Simulation summary

At the PET-OMat-S (machine-learned potential) level, the (100) surface of ZrTiSiGe (P21/m) (9.7 Å film) shows a γ_surf of 1.79 J m⁻².
At the LDA level, Si2GeSn (11-20) (#160) (4.1 Å thick hydrogen-passivated film) (remark: doubtful: it includes the strain energy of another functional's geometry) shows an E_surf with the bulk solid and H2 molecules as reference states of 0.089 J m⁻².
At the HSEsol level, a neutral sulfur-site vacancy in a sheet of InGaSSe (36 atoms/cell) (remark: doubtful) shows an electron affinity (EA) of 4.25 eV.
At the PBEsol level, MoGeSi (#107) shows a near-Fermi-level density of states (DOS, window half-width ≈ 0.2 eV) of 0.138 states/eV per atom.